Cu on the Al sublattice at the Σ5 (210)[001] symmetric tilt GB of Cu3Au-type Al3Sc, solute on the roomiest Al site, 1.12 nm² of boundary per solute atom | r²SCAN (remark: not checked against measurements) | segregation energy E_seg (zero: solute substituting in bulk Al3Sc, negative: bound) -0.63 eV